{"compound": "orthorhombic stannous oxide (SnO)", "space_group": "P2_12_12_1", "system": "(010) surface, 10.9 Å film", "method": "EV93", "ionization energy [eV]": 4.44, "experimental value": "SnO (P4/nmm): ionisation energy = 4.65 eV (film, p-type, measured in air, photoelectron spectroscopy in air)"}